First-principles data

crystal, symmetry, system, functional, remark, surface energy [J/m2]
FeAuTe₂, "P3̄m1, #164", "(101̄0) surface, 14.3 Å thick film", PET-OMat-S (machine-learned potential), -, 0.3
B19 PdTi, -, "(100) surface, 11.5 Å thick film", SevenNet-l3i5 (machine-learned potential), -, 1.4
GaAlAsBi, "R3m, #160", "(112̄0) surface, 4.3 Å thick film", PBE+D3(BJ), -, 0.5
InRuZrMg, "P4mm, #99", "(110) surface, 6.9 Å thick film", optB88-vdW, doubtful: it includes the strain energy of another functional's geometry, 1.5